Calculated properties

Q: What does r2SCAN+U+rVV10 give for VYI5 (C2/m, no. 12) (remark: the magnetic order is undecided)?
A: The maximum local magnetic moment is 2.68 μ_B, the spontaneous magnetization is 0.13 T and the magnetic energy difference ΔE = E_other − EFM (lowest-energy other order) is 0.0 meV per magnetic atom.

Q: What does r2SCAN+rVV10 give for Ni4HfAs4 (C2/m, no. 12)?
A: The average volume per atom is 14.4 Å³ per atom.